First-principles data

DD-r2SCAN + one-dimensional multiphonon theory with HSE06 coupling predicts that the Cl–As complex (Cl_i–As_Si) in diamond cubic silicon (spin magnetic moments of 1 and 0 μB in charge states +1 and 0, respectively, metastable in charge state +1) (remark: it has rearranged away from the named sites; one charge is never the lowest (negative U); such values missed their lab check badly, and real capture can be far faster) has a direct multiphonon hole capture cross-section at 300 K, charge state 0 of 5e-15 cm². r2SCAN+rVV10 predicts that a loss peak (mostly the O-H stretch of weakly hydrogen-bonded OH bonded to Si) in the infrared difference spectrum (after less before, reacting groups only, field normal to the surface, 20 cm-1 line width) of the step O-SiH3* + H2O → O-SiH2(OH)* + H2 (earlier: SiH3(NiPr2) binds at O-H and loses NiPr2 as HNiPr2) on alpha-cristobalite SiO2 (101) surface carrying 4.9 × 10¹⁴ single silanols/cm² (cell area 1.6 nm²) (remark: such values missed their lab check in r2SCAN+rVV10; the product may have lower forms) has a harmonic wavenumber of 3764 cm-1. r2SCAN ΔSCF on r2SCAN+rVV10 geometries predicts that an F atom (in F5W; bonded to W, and to Ga of the surface) of the adsorbed product of the step WF6 → WF5* + F* on bare (10-10) face of GaN (adsorption density 1.01 nm⁻²) (remark: its lab check passed, but had no case like this; the product may have lower forms) has a F 1s binding energy (referenced to the vacuum level of the adsorbate-free surface, calibrated to one measured line) of 690.85 eV. RPBE//rev-vdW-DF2 gives Si2H6 adsorbed on CsCl-type RuSi(110), Ru/Si termination, F precoverage 12.3 nm⁻² (surface cell area 0.97 nm²) (remark: the same calculation in rev-vdW-DF2 missed its lab check on clean surfaces; the surface itself rearranges; the layer rearranges into a lower form than its reference; an adsorbed state may be short-lived; it may split as it lands; an adsorbate has partly split; the layer has a lower arrangement that the search missed; may include a further rebuilding of the surface; it binds differently on the clean surface) a change in adsorption energy relative to the clean surface (positive = weaker binding) of 1.97 eV. r2SCAN+rVV10//rev-vdW-DF2 gives H2O* → OH* + H* on Mo(110) precovered with 2.9 (CH3)3CN/nm² (surface cell area 1.75 nm²) (remark: the same calculation in rev-vdW-DF2 missed its lab check on clean surfaces' barriers; the clean surface's cell may differ in width) a change in apparent activation energy relative to the clean surface, both measured from the gas phase of 0.17 eV. LAK on r2SCAN geometries gives an O atom (bonded to 3 Zn at 1.89 to 1.91 Å) in non-crystalline Ga-Zn oxide of metal composition Ga:Zn = 1:5 (defect-free quenched configuration #3) (remark: such values missed their lab check; a learned potential made the glass) a ¹⁷O QCC (C_Q) of 4.29 MHz. HSE06 ΔSCF on r2SCAN+rVV10 geometries gives a surface Hf atom (bonded to 6 O, and to N of the adsorbate; 1.0 Å below the adsorbate-free surface's top heavy atom; one of 2 alike) beside the adsorbed product of the step O-H* + ZrCp(NMe2)3 → O-Zr(C5H5)(NMe2)2* + HNMe2 on hydroxylated monoclinic HfO2(001), with 7.6 bridging OH per nm² (coverage 0.95 per nm²) (remark: its lab check passed, but had no case like this; its calibration, in a metal, may not carry over; the product may have lower forms; less sure for a transition metal in a compound) a Hf 4f7/2 binding energy (referenced to the vacuum level of the adsorbate-free surface, calibrated to one measured line) of 21.49 eV. RPBE predicts that Au/Ru(0001) (single adatom, 1.5% biaxial compression) (remark: not checked against measurements) has an Ea for hopping along the fast-diffusion direction of 0.084 eV.